First-principles data

| Formula | System | Functional | Remark | Result |
|---|---|---|---|---|
| amorphous indium zinc oxide with an atomic In:Zn ratio of 1:5 | In atom (neighbours O at 2.08, 2.17, 2.18, 2.23, 2.26 and 2.31 Å; nearest metal Zn at 2.85 Å; 4.32 Å from the defect) at an O vacancy (charge +1; the missing O was bonded to 2 In and 2 Zn; nearest metals Zn at 2.0 Å, In at 2.3 Å, Zn at 2.5 Å, In at 2.9 Å and Zn at 3.3 Å) | HSE06 on r2SCAN geometries | a learned potential made the glass; it may ionize in a larger cell; this form is never the stable one in HSE06 | site-projected s spin magnetisation (PAW sphere) 0.007 electrons; spin-up minus spin-down p occupancy of the atom's PAW sphere 0.002 electrons; d-orbital spin population in the atom's PAW sphere 0.000 electrons |
| h-BN | substitutional carbon impurity at the boron site, with the pure elements as reservoirs | r2SCAN+rVV10 with HSE06 band edges | not checked against measurements | formation energy ΔEf with the Fermi level at the center of the bandgap 3.72 eV; preferred defect charge q with the electron chemical potential at mid-gap 1 e |